First-principles data

| compound | space group | case | theory | remark | Ga 2p core-level shift relative to the perfect crystal [eV] |
|---|---|---|---|---|---|
| GaInO4Zn | P2/m | N_O-V_O, Ga and Zn ordered in rows, charge -1, on the O site with 2 Ga at 1.88 to 2.15 Å and 2 Zn at 1.97 Å and the O site with 2 Ga at 1.90 Å and 2 Zn at 1.99 to 2.34 Å, atom: Ga with 1 N at 1.86 Å and 3 O at 1.86 to 1.89 Å, 1.9 Å from the defect | HSE06 ΔSCF on r2SCAN geometries | such values missed their lab check, which had only other elements | -0.85 |